First-principles data

Compound, Space group, Case, Theory, Remark, Result
CuBC₄N₄, "P-43m, cubic", "Ru substituting for Cu, 1 of 4 replaced", DFT-r2SCAN, -, energy of substitution 2.37 eV
Hf₄C₃ (hafnium carbide), "R-3m, rhombohedral", -, rVV10, doubtful: it includes the strain energy of another functional's geometry, formation energy per atom -0.83 eV/atom
In₂Ga₄Te₅Se, -, ultrathin sheet, DFT-PBEsol, doubtful, conduction band minimum below the vacuum level 3.63 eV
TiPt12Sn3, P4/mmm, "In substituting for Sn (site 1 of 2), 1 in 6", r²SCAN+SOC, -, average DOS within approximately ±0.4 eV of the Fermi level 0.358 states/eV per atom
intermetallic CaZnIn, "P31m, trigonal", -, DFT-HSE06, -, average DOS within approximately ±0.4 eV of the Fermi level 0.482 states/eV per atom
Li2ZnHfS4, P-42m, -, vdW-DF3-opt2, -, highest Γ-point phonon frequency of the simulation cell 368.6 cm-1
Ba₆Ga₅O (barium gallium oxide), "R-3c, rhombohedral", "neutral Ba monovacancy, 24-atom simulation cell, with respect to the elemental phases", DFT-r2SCAN, -, formation energy 1.21 eV
RbPb2Br5, Fmmm, "Ga substituting for Pb, 1 in 8", MS1, -, M_tot per cell 1.002 μ_B; maximum site-projected spin moment 0.352 μ_B
intermetallic TaMnGa₂, "P4/mmm, tetragonal", "neutral Ga-on-Mn antisite, simulation box of 32 atoms", DFT-r2SCAN, -, average displacement of first-nearest-neighbor atoms away from the defect site 0.028 angstrom; displacement d_max of the most displaced host atom 0.088 angstrom
CdHg4STe4, Imm2, "(100) surface, 9.0 Å film", DFT-PBEsol, -, specific surface energy 0.19 J m⁻²
ordered W₀.₅Mo₁.₅C, "P2, monoclinic", "neutral native Mo interstitial, simulation box of 24 atoms", OFR2, -, average DOS within approximately ±0.4 eV of the Fermi level 0.525 states/eV per atom
AgS₂ (silver sulfide), "Pa-3, cubic", "neutral Ag monovacancy, 24-site supercell, μ_S at the S-rich limit", DFT (LDA), doubtful: it includes the strain energy of another functional's geometry, formation energy 0.49 eV
Sr₃Ta₄O₁₂ (strontium tantalum oxide), "Im-3, cubic", "neutral interstitial N, 38-atom simulation cell, with respect to the elemental phases", DFT-HSE06, doubtful: it includes the strain energy of another functional's geometry, formation energy 1.31 eV
Nb₄SiBi₂ (101) surface, "I4/mcm, tetragonal", 11.1 Å thick, r²SCAN+SOC, doubtful: it includes the strain energy of another functional's geometry, specific surface energy 1.62 J m⁻²
Cd₃Zn₄O₇ (cadmium zinc oxide), "Cm, monoclinic", -, DD-r²SCANH, -, calculated largest gap near E_F 1.904 eV; calculated HOMO-LUMO gap 1.904 eV
Hf₁₅B₃CN₁₁, "Cm, monoclinic", -, rev-vdW-DF2, -, average DOS within approximately ±0.4 eV of the Fermi level 0.236 states/eV per atom